Calculated properties

Q: What does r²SCAN+rVV10 give for the (100) surface of perovskite KMgF3 [Pm-3m]?
A: The γ_surf is 0.71 J m⁻².

Task: estimate the r2SCAN meta-GGA result for the Ir₂Ga(1 0 -1) surface [P2/m, #10].
Answer: γ_surf 1.78 J m⁻²

Task: estimate the r2SCAN meta-GGA result for the Ta₃Co₄Be₇B(1 1 0) surface [Fm-3m, #225] (no spin).
Answer: γ_surf 3.06 J m⁻²

Task: estimate the r²SCAN+rVV10 result for the Sb₇Te(10-12) surface [P3m1, #156].
Answer: γ_surf 0.25 J m⁻²

Q: What does r2SCAN meta-GGA give for the Pt₅Al₆O₁₂(21-30) surface [P-62m, #189]?
A: The γ_surf is 1.64 J m⁻².

Q: What does r2SCAN meta-GGA give for the (101) surface of Hf6MnOs5 [Immm] (no spin)?
A: The γ_surf is 3.19 J m⁻².

Task: estimate the r2SCAN meta-GGA result for the (10-10) surface of Ti4TaO2 [P63/mmc].
Answer: γ_surf 2.14 J m⁻²

Q: What does r2SCAN meta-GGA give for the (100) surface of Na8SrZnW2N8 [P1] (remark: perhaps lowered by a distortion)?
A: The γ_surf is 0.39 J m⁻².

Task: estimate the r²SCAN+rVV10 result for the (20-1) surface of Cs3BiO [Cm] (remark: may be polar).
Answer: γ_surf 0.22 J m⁻²

Q: What does r2SCAN meta-GGA give for the ordered In₀.₅Al₁.₅Te₃(10-10) surface [P3₁, #144]?
A: The γ_surf is 0.31 J m⁻².

Task: estimate the r2SCAN meta-GGA result for the Sr₈Ti₇SiO₂₄(2 1 0) surface [Pm-3m, #221].
Answer: γ_surf 1.48 J m⁻²

Q: What does r2SCAN meta-GGA give for the ordered W₀.₅Mo₀.₅Pt₂(0 1 0) surface [Pmmm, #47]?
A: The γ_surf is 2.52 J m⁻².

Q: What does r2SCAN meta-GGA give for the Ca₇Zn₁₆GeSb₁₆(1 2 1) surface [C2/m, #12]?
A: The γ_surf is 0.47 J m⁻².

Q: What does r²SCAN+rVV10 give for the ordered InSb₀.₂₅As₀.₇₅(1 2 0) surface [Pmn2₁, #31]?
A: The γ_surf is 0.57 J m⁻².

Task: estimate the r²SCAN+rVV10 result for the (110) surface of AcSi2 [P42/mmc].
Answer: γ_surf 0.94 J m⁻²

Task: estimate the r2SCAN meta-GGA result for the ScNiIn(0 0 1) surface [Pmma, #51] (no spin).
Answer: γ_surf 1.22 J m⁻²